Simulation summary

At the r2SCAN meta-GGA level, LiAcMgPt2 [I-4m2] shows a density of electronic states at ε_F of 0.42 per eV per atom.
According to r2SCAN meta-GGA, HfFe6P4 [P-6m2] has a density of electronic states at ε_F of 0.18 per eV per atom.